First-principles data

PBEsol gives Be₂Se₄TeZn₃ [No. 160] a frequency of the lowest Γ-point optical mode (negative values denote imaginary frequencies) of 39.59 cm^-1, an average high-frequency dielectric constant of 7.150, an orientation-averaged phonon thermal conductivity at 300 K of 16.03 W/(m·K), a κ_L (⊥ c, 300 K) of 18.49 W/(m·K), an orientation-averaged phonon thermal conductivity at 300 K for isotopically pure material of 17.21 W/(m·K) and a n_∞ (orientational average) of 2.674.
PBEsol gives Ba₃O₉PbZr₂ [No. 164] a volume per atom of 14.9 Å^3/atom.
HSE06 gives NiPd₄ [No. 139] (under uniaxial strain of -1% in the [110] direction) a DOS near E_F (about ±0.2 eV) of 0.475 states/eV per atom, an electron spin polarization in an energy window around E_F of -58.79 %, a highest spin magnetic moment among all atomic sites of 1.366 μB, a strain energy of 0.392 meV per atom and a uniaxial stress (tension positive) of -0.845 GPa.
HSE06 predicts that AlSiTe [No. 166] (strained +3% in shear between [1-100] and [0001]) has a calculated direct gap E_g,dir of 1.941 eV.
PBEsol gives MoZr₅ [No. 12] ((001) plane strained biaxially by +2.4%, remaining dimensions unchanged) (remark: without LO-TO splitting) a highest-frequency Γ mode without LO–TO splitting of 185 cm^-1.
HSE06+BSE predicts that GaO₄Ta [No. 12] has an electron–hole binding energy of the lowest direct excitonic state of 1.061 eV, an excitation energy of the lowest-lying bright excitonic state of 5.311 eV and a RI at 589 nm (incl. excitons) of 2.073.
r2SCAN predicts that Ag3CuCl4 [I-42m] (+1.2% biaxial strain in the (100) plane) has a volume per atom of 24.7 Å^3/atom.
rev-vdW-DF2 gives TlGaF6 [R-3] a calculated band gap E_g of 2.92 eV.
N12 gives AgPd₂Pt [No. 123] a B_0 of 173 GPa.
HSE06 gives AlMoTi₂ [No. 131] (remark: without LO-TO splitting) a highest-frequency Γ mode without LO–TO splitting of 334 cm^-1.
r²SCAN+D4 gives Ag₃RbTe₂ [No. 164] ((0001) plane strained biaxially by +1.6%, remaining dimensions unchanged) a strain energy of 2.331 meV per atom and an average in-plane stress (σ_xx + σ_yy)/2 (tensile > 0) of 0.626 GPa.
HSE06 gives WPtCu [P4/nmm] (-1% biaxial strain in the (110) plane) a volume per atom of 14.1 Å^3/atom.